DFT results

LAK run on half-Heusler ZrPdGe in F-43m, (110) surface, 8.6 Å film (remark: doubtful: it includes the strain energy of another functional's geometry) finished: surface energy σ = 1.76 J m⁻²